extra Ni atom in hydrogenated amorphous silicon carbide (SiC:H) with 42% H, defect charge +2, E$_{F}$ at mid-gap, mean over cells (lowest-energy site in each) by DD-PBE0 on r2SCAN geometries (remark: not checked against measurements; the glass is a bond-switching model) → incorporation energy relative to an isolated Ni atom 0.27 eV
amorphous In-Ga-Zn oxide (In:Ga:Zn = 3:1:1), nearest metal to an H on metal at an O vacancy holding one H (charge +1) by HSE06 on r2SCAN geometries (remark: such values missed their lab check, which had only other elements; a learned potential made the glass; some sites include a lasting rearrangement of the glass) → mean absolute nuclear quadrupole coupling constant C_Q of indium-115 across 10 sites where that atom is indium 211 MHz, ¹¹⁵In quadrupole coupling e²qQ/h (C_Q), smallest magnitude among 10 sites occupied by In 79 MHz, ¹¹⁵In nuclear quadrupole coupling constant C_Q (absolute value, maximum over 10 indium sites) 377 MHz, ¹¹⁵In NQCC (C_Q) magnitude scatter (1σ, N = 10 In sites) 101 MHz, ¹¹⁵In quadrupole coupling constant magnitude C_Q averaged over the 6 sites where the ¹¹⁵In bonds to 4 O and 1 H 222 MHz, ¹¹⁵In quadrupole coupling constant magnitude C_Q averaged over the 4 sites where the ¹¹⁵In bonds to 5 O and 1 H 194 MHz
amorphous In-Ga-Zn oxide (In:Ga:Zn = 1:2:1), O atom (bonded to 1 In, 2 Ga and 1 Zn; 2.91 Å from the defect) at an O vacancy (charge +2; the missing O was bonded to 1 In and 2 Ga; nearest metals In at 2.4 Å, Ga at 2.4 Å, Zn at 2.7 Å, Zn at 2.8 Å and Zn at 3.0 Å) by DFT (r2SCAN) (remark: such values missed their lab check; a learned potential made the glass) → C_Q(¹⁷O) -1.42 MHz, η$_{Q}$ 0.89
zero-bias MIM junction of FE HfO$_{2}$(001) (Pca2_1) with Mo(110) on both sides, single-domain, abrupt, 8 cation planes, bcc Mo strained to the film, polarization zero at cubic fluorite, top interface: 1/2 O out and 1/2 N in per outermost cation, polarization pointing at the top interface by r2SCAN+rVV10 (remark: not checked against measurements) → P$_{z}$(mid-film structure) − P$_{z}$(cubic fluorite) at zero field 51.8 μC/cm2, electric displacement field at the center of the film 51.1 μC/cm2, out-of-plane strain ε$_{33}$ at the film's midplane (reference: bulk at the same in-plane lattice) 0.0 %, mean bulk cation–anion polar displacement along the out-of-plane direction 0.29 angstrom
amorphous Ga$_{2}$O$_{3}$, O atom (bonded to 3 Ga; 3.01 Å from the defect) at an O vacancy holding one H (charge +1; as H on metal; the missing O was bonded to 3 Ga; nearest metals Ga at 1.7 Å, Ga at 1.9 Å, Ga at 2.8 Å, Ga at 2.9 Å and Ga at 3.2 Å) by HSE06 on r2SCAN geometries (remark: such values missed their lab check; a learned potential made the glass) → C_Q(¹⁷O) 5.73 MHz
zeta-niobium pentoxide, Ir dopant on a Nb site by hybrid DFT (HSE06) (remark: spin-orbit coupling matters here, and is left out; less sure for a partly filled d or f shell; a charge may not be stable; the host's gap is unsure) → (-/2-) CTL above the VBM 2.45 eV, (-/2-) CTL below the CBM 1.64 eV
tungsten vacancy near the interface of amorphous HfO$_{2}$ on monolayer WSe$_{2}$, 3.2 Å from interface 1 on the monolayer WSe$_{2}$ side, 6-fold Se-coordinated site by r2SCAN+rVV10 (remark: one site in one model; the carrier is trapped on other atoms nearby; the defect moves or rebonds away from this site; not converged with the cell's size; the same calculation in HSE06 missed its lab check) → effective electron correlation energy, U_eff, of the defect in charge state +2 0.49 eV
O-precovered Ru(0001) (9.8 O per nm²) with adsorbed CH$_{3}$CH$_{2}$O, slab area 1.02 × 10⁻¹⁴ cm² per cell by rev-vdW-DF2 → net Bader charge of the adsorbate -0.33 e, Δφ on adsorption -0.93 eV, top harmonic vibrational frequency of the adsorbed species 3038 cm^-1
InGaZnO$_{4}$ (IGZO) in P2/m, #10, W dopant on an In site, Ga and Zn ordered in rows, charge +2, spin 1/2, on the In site with 6 O at a mean 2.19 Å, about Ci symmetry, nucleus: In with 6 O at 2.13 to 2.29 Å, 3.35 Å from the atom with the most spin, mean of 2 alike by DD-PBE0 on HSE06 geometries (remark: sensitive to the k-mesh; the isotropic part lacks core polarization) → Fermi contact hyperfine parameter a of ¹¹⁵In 367 MHz, anisotropic ¹¹⁵In hyperfine interaction constant b (A∥ = a + 2b) 5.45 MHz
ligand-exchange pathway from IrCl3 + SiH2Cl2 to IrHCl2 + SiHCl3 in the gas phase by PBE0-D3(BJ)//ωB97X-D3(BJ) (remark: not checked against measurements; strong spin-orbit coupling is left out) → ΔH$_{r}$(T = 298 K) -115.8 kJ mol⁻¹
GaN (gallium nitride), Li-H pair (Li$_{Ga}$–H$_{i}$), ground-state configuration in each charge state by hybrid DFT (HSE06) (remark: not checked against measurements) → formation enthalpy change ΔH$_{f}$ of the defect (q = -1, E$_{F}$ = E$_{VBM}$) at -1.5% hydrostatic volumetric strain 68 meV, formation enthalpy change ΔH$_{f}$ of the defect (q = -1, E$_{F}$ = E$_{VBM}$) at +1.5% hydrostatic volumetric strain -75 meV, ΔE$_{form}$ (-2% biaxial strain, (001) plane, q = -1, E$_{F}$ at VBM) 46 meV, ΔE$_{form}$ (+2% biaxial strain, (001) plane, q = -1, E$_{F}$ at VBM) -240 meV, formation energy at -1% strain under [100] uniaxial stress relative to the unstrained crystal, charge state -1, energetically most favourable orientation, Fermi level at the valence band maximum -28 meV, formation energy at +1% strain under [100] uniaxial stress relative to the unstrained crystal, charge state -1, energetically most favourable orientation, Fermi level at the valence band maximum -52 meV
polar orthorhombic (Pca21) ZrO2 with Ga on 6.25% of the cation sites and compensating vacancies on 1.56% of the O sites, (001) film at -3% biaxial strain, one quasi-random Zr30Ga2O63 cell, uniform polarization reversal with the polar and spacer layers swapping roles by r2SCAN+rVV10 (remark: this method missed its lab check; real films switch at far lower fields) → intrinsic coercive field for forward switching, from the steepest slope of the energy path 10.1 MV/cm, homogeneous-switching coercive field from the path's steepest slope, backward 6.1 MV/cm